A Mg-on-Zr substitution complexed with a Nb-on-Zr substitution in baddeleyite (ZrO2) (charge -2, spin 1/2, about C1 symmetry, nucleus: Zr with 7 O at 2.06 to 2.28 Å, 3.44 Å from the atom with the most spin) was studied in DD-PBE0 on HSE06 geometries (remark: hardly checked against measurements for such a metal; the isotropic part lacks core polarization), where its axial ⁹¹Zr hyperfine coupling b (A∥ = a + 2b) equals 0.52 MHz. Within r2SCAN on HSE06 geometries, a Ga-on-Hf substitution complexed with a Ta-on-Hf substitution in HfZrO4 in Pc, no. 7 (polar orthorhombic phase, Hf and Zr in alternate (001) planes, charge +1, spin 1/2, about C1 symmetry, nucleus: Zr with 7 O at 2.01 to 2.35 Å, 2.35 Å from the atom with the most spin) (remark: a lower, rearranged state exists; the isotropic part lacks core polarization; in a test radical the isotropic part was over 25% off the all-electron value) is found to have an axial ⁹¹Zr hyperfine coupling b (A∥ = a + 2b) of -0.46 MHz.